Computed values

HSE06 on r²SCAN geometries gives a Zn atom (bonded to 4 O; 2.08 Å from the defect) at an O vacancy (charge +2; the missing O was bonded to 4 Zn; nearest metals Zn at 2.1 Å, Zn at 2.6 Å, Zn at 2.7 Å, Zn at 2.8 Å and Zn at 3.4 Å) in amorphous ternary oxide containing gallium and zinc in a mole ratio of 1 to 5 (remark: such values missed their lab check; a learned potential made the glass) a C_Q (e²qQ/h) of ⁶⁷Zn of 36.8 MHz.

HSE06 on r²SCAN geometries predicts that a Zn atom (bonded to 4 O at 1.94 to 2.03 Å) (the highest in coupling of 3 such) in amorphous ternary oxide containing indium and zinc in a mole ratio of 1 to 5 (defect-free, quenched sample 6) (remark: such values missed their lab check; a learned potential made the glass) has a C_Q (e²qQ/h) of ⁶⁷Zn of 26.5 MHz.